{"formula": "atomic C adsorbed on Ni/Si-terminated NiSi(111)", "xc": "rev-vdW-DF2", "remark": "the surface itself rearranges", "shortest bond from adsorbate C to surface Si [Å]": 1.85, "shortest bond from adsorbate C to surface Ni [Å]": 2.14}
{"formula": "CCC adsorbed on the Si-terminated NiSi2(111) surface", "xc": "rev-vdW-DF2", "shortest bond from adsorbate C to surface Si [Å]": 1.84, "shortest bond from adsorbate C to surface Ni [Å]": 2.07, "longest C-C bond length within the adsorbate [Å]": 1.39}
{"formula": "HCN adsorbed on Si/Ti-terminated C54-TiSi2(131) (axes a < b < c)", "xc": "rev-vdW-DF2", "remark": "the surface itself rearranges", "shortest bond from adsorbate C to surface Si [Å]": 1.86, "shortest bond from adsorbate C to surface Ti [Å]": 2.28, "shortest bond from adsorbate N to surface Ti [Å]": 1.87, "C-H bond length within the adsorbate [Å]": 1.10, "C-N bond length within the adsorbate [Å]": 1.33}
{"formula": "CH3CHCH on Si-terminated tetragonal MoSi2(112)", "xc": "rev-vdW-DF2", "shortest bond from adsorbate C to surface Si [Å]": 1.87, "C-H bond length within the adsorbate [Å]": 1.10, "longest C-C bond length within the adsorbate [Å]": 1.49}
{"formula": "CHOH adsorbed on Si-terminated NbSi2(10-12)", "xc": "rev-vdW-DF2", "remark": "the surface itself rearranges", "shortest bond from adsorbate C to surface Si [Å]": 1.89, "shortest bond from adsorbate C to surface Nb [Å]": 2.49, "shortest bond from adsorbate O to surface Nb [Å]": 2.19, "C-H bond length within the adsorbate [Å]": 1.10, "C-O bond length within the adsorbate [Å]": 1.45, "O-H bond length within the adsorbate [Å]": 1.00}
{"formula": "HCHO adsorbed on Si-terminated PtSi(011) (axes b < a < c)", "xc": "rev-vdW-DF2", "shortest bond from adsorbate C to surface Si [Å]": 1.98, "shortest bond from adsorbate O to surface Si [Å]": 1.68, "C-H bond length within the adsorbate [Å]": 1.10, "C-O bond length within the adsorbate [Å]": 1.45}
{"formula": "CH3CH2CH2CH2 on Si-terminated tetragonal WSi2(112)", "xc": "rev-vdW-DF2", "shortest bond from adsorbate C to surface Si [Å]": 1.92, "C-C bond length within the adsorbate [Å]": 1.53}
{"formula": "CHNH2 adsorbed on the Si-terminated TaSi2(10-12) surface", "xc": "rev-vdW-DF2", "remark": "the surface itself rearranges", "shortest bond from adsorbate C to surface Si [Å]": 1.90, "shortest bond from adsorbate C to surface Ta [Å]": 2.46, "shortest bond from adsorbate N to surface Ta [Å]": 2.21, "C-H bond length within the adsorbate [Å]": 1.10, "C-N bond length within the adsorbate [Å]": 1.46, "longest N-H bond length within the adsorbate [Å]": 1.03}
{"formula": "CHCC adsorbed on Si-terminated CoSi2(111)", "xc": "rev-vdW-DF2", "shortest bond from adsorbate C to surface Si [Å]": 1.84, "shortest bond from adsorbate C to surface Co [Å]": 2.05, "longest C-C bond length within the adsorbate [Å]": 1.51, "C-H bond length within the adsorbate [Å]": 1.09}
{"formula": "CH3CH2CH2 adsorbed on Si-terminated IrSi(011) (axes b < a < c)", "xc": "rev-vdW-DF2", "shortest bond from adsorbate C to surface Si [Å]": 1.90, "longest C-C bond length within the adsorbate [Å]": 1.53}
{"formula": "CH2C(C)CH adsorbed at the Ru/Si-terminated (110) face of CsCl-type RuSi", "xc": "rev-vdW-DF2", "shortest bond from adsorbate C to surface Si [Å]": 1.82, "shortest bond from adsorbate C to surface Ru [Å]": 2.07, "longest C-C bond length within the adsorbate [Å]": 1.47, "longest C-H bond length within the adsorbate [Å]": 1.10}
{"formula": "adsorbed CH2CHC on CoSi(100) (mixed Co/Si termination, SiCl precoverage 9.4 nm⁻²)", "case": "1.17 nm² cell", "xc": "rev-vdW-DF2", "remark": "the layer rearranges into a higher form than its reference, and a lower one may exist", "shortest bond from adsorbate C to surface Si [Å]": 1.84, "shortest bond from adsorbate C to surface Co [Å]": 2.16, "longest C-C bond length within the adsorbate [Å]": 1.47, "C-H bond length within the adsorbate [Å]": 1.09}
{"formula": "CH2CC adsorbate on a Sc/Si-terminated ScSi(010) slab (bulk axes c < a < b)", "xc": "rev-vdW-DF2", "shortest bond from adsorbate C to surface Si [Å]": 1.91, "shortest bond from adsorbate C to surface Sc [Å]": 2.26, "longest C-C bond length within the adsorbate [Å]": 1.40, "C-H bond length within the adsorbate [Å]": 1.10}